{"compound": "the gas-phase ion-pair formation e⁻ + RuH2(CO)4 → RuH2(CO)3⁻ + CO⁺ + e⁻", "method": "ωB97M-V//ωB97X-D3(BJ)", "remark": "not checked against measurements", "thermodynamic threshold (T = 0 K) [eV]": 14.18}
{"compound": "fragmentation of a free VF molecule into atomic vanadium and the F⁻ anion upon electron capture", "method": "CCSD(T)//ωB97X-D3(BJ)", "remark": "not checked against measurements; a ground state's spin is unsure", "thermodynamic threshold (T = 0 K) [eV]": 2.22}
{"compound": "ionizing collision of an electron with a free TaF2Cl2 molecule producing TaF2Cl + Cl⁺ + 2e", "method": "CCSD(T)//ωB97X-D3(BJ)", "remark": "not checked against measurements", "thermodynamic threshold (T = 0 K) [eV]": 17.00}
{"compound": "gas-phase dissociative ionization e⁻ + ZrF2(NMe2) → ZrF2 + NMe2⁺ + 2 e⁻", "method": "B2GP-PLYP-D3(BJ)//ωB97X-D3(BJ)", "remark": "not checked against measurements; a ground state's spin is unsure; the ion is taken intact, though it has a lower isomer", "thermodynamic threshold (T = 0 K) [eV]": 13.06}